DFT results

At the SevenNet-0 (machine-learned potential) level, Fe1 Ni4 (space group I4/m) shows a heat of formation of -0.04 eV atom⁻¹.

At the r²SCAN level, Mg6Zn2N (space group P4/mmm) shows a heat of formation of -0.25 eV atom⁻¹.

At the HSE06 level, Hf1 In1 S1 Se1 (space group R3m) shows a heat of formation of -1.13 eV atom⁻¹.

At the PET-OMAD-S (machine-learned potential) level, Ag1 Ba2 (space group R-3m) shows a heat of formation of -0.05 eV atom⁻¹.